Simulation summary

Ruddlesden-Popper phase Sr$_5$Ti$_4$O$_{13}$ with 4 Ba substituted for Sr in a cell of 2 formula units, lowest arrangement found, stress-free, space group Fmm2, the ideal Ruddlesden-Popper cell's axes a ≤ b
functional: DFT (LDA)
remark: not checked against measurements; functionals disagree on how polar it is; includes local shifts around the defects
average polar shift of Ti in the a direction: 0.015 Å
average polar shift of Ti in the b direction: 0.015 Å
avg. Ti polar shift ∥ c: 0.000 Å

(0001) surface of α-Al$_2$O$_3$, hydroxylated with 15.3 bridging OH per nm², reaction O-SiH2(NEt2)* + H2O → O-SiH2(OH)* + HNEt2 (co-reactant's ligand exchange; following O-H* + SiH2(NEt2)2 → O-SiH2(NEt2)* + HNEt2; the grafted Si is bonded to one O of the surface), lateral cell size 1.37 nm²
functional: r2SCAN+rVV10
remark: charges from the smooth valence density
q$_{Bader}$(reacting Si) at the TS: 2.89 e
q$_{Bader}$(reacting N) at the TS: -1.41 e
q$_{Bader}$(reacting O) at the TS: -1.33 e
q$_{Bader}$(reacting H) at the TS: 0.55 e

reaction in which H$_2$O$_2$ in water oxidizes the indium–phosphorus bond of the InP model cluster In(OH)$_2$(H$_2$O)-PH$_2$, 1 M etchant, +2 explicit H2O, multi-step oxidation
functional: ωB97M-V/SMD//B3LYP-D4
remark: this method missed its lab check; includes the metal's uptake of water; the metal may hold too few waters
Gibbs energy of the fourth intermediate relative to the separated reactants (with the bond whole and a new group other than water on the metal after the oxidant has split, 25 °C): -313.0 kJ/mol
free energy at 25 °C of the 5th transition state, with 2 H transfers, taking the separated reactants as zero: -291.4 kJ mol⁻¹
Gibbs energy of the fifth intermediate relative to the separated reactants (with the bond whole and a new group other than water on the metal after the oxidant has split, 25 °C): -318.7 kJ/mol
Gibbs energy of the sixth transition state relative to the separated reactants (In-P breaks and H transfer, 25 °C): -278.4 kJ/mol
ΔG$_{PC}$ relative to isolated reactants (T = 25 °C): -424.8 kJ mol⁻¹

sliding parallel WSi$_2$N$_4$ bilayer, from AbBcBbA BcCaCcB to AbBcBbA CaAbAaC stacking, stacking listed bottom to top, anions in uppercase
functional: optB86b-vdW
remark: not checked against measurements
maximum lateral force per unit area during interlayer sliding: 481 MPa

polar orthorhombic (Pca21) HfO$_2$ with Be on 3.12% of the cation sites and compensating vacancies on 1.56% of the O sites, Hf$_{31}$BeO$_{63}$ SQS (one configuration), (111) film strained biaxially by -2%, collective polarization reversal, anions crossing the cation planes, Pbcm-mediated
functional: r2SCAN+rVV10
remark: not checked against measurements
ΔE$_{sw}$ (switching barrier): 145.9 meV per formula unit
relative energy of the reversed state (initial state = 0, dopants not redistributed): 10.2 meV per formula unit
spontaneous polarisation along c, taken as half the switched charge: 68.0 μC/cm²
out-of-plane component of the spontaneous polarization (P$_s$): 40.7 μC/cm²

CC(O)O adsorbed on Pt(111)
functional: optB88-vdW//rev-vdW-DF2
remark: the same calculation in rev-vdW-DF2 missed its lab check
formation energy E$_f$ with respect to gaseous CH$_4$, H$_2$O and H$_2$: 3.92 eV

SnS-type SiGeS$_2$ monolayer, SiS side up and GeS side down, second-lowest form kept from a search in a 2×2 cell, on the polar form's lattice, space group P1
functional: r2SCAN+rVV10
remark: not checked against measurements; only roughly relaxed, and may have returned to the polar or another known form
absolute potential difference between the vacua on its two sides: 0.26 V
thickness t between the top and bottom planes of atoms: 3.17 Å

In$_2$O$_3$ (amorphous), one He atom, at one cell's bottleneck, in a ring of 3 In and 3 O atoms, centred 1.82 Å from the nearest atom of the undisturbed glass, closest contact He to O 2.03 Å
functional: r2SCAN+rVV10
remark: not checked against measurements; a learned potential made the glass
activation energy of permeability (peak of the lowest-barrier path across the glass, gas-phase reference): 1.80 eV
bottleneck energy of the easiest diffusion path through the glass, relative to the most stable site: 1.73 eV
zero-point vibrational energy correction to the permeation barrier height: 0.09 eV